LAK run on Na2IrO3 (C2/m) finished: m_spin(Ir) = 0.51 μ_B [experiment: ordered moment 0.22 μB (for Ir, zigzag order, neutron diffraction)]